We ran HSE06 on Al8 As1 N7 (F-43m) (remark: doubtful: it includes the strain energy of another functional's geometry) and found that its E_mix (ref. AlAs and AlN, both F-43m) is 272.1 meV per atom.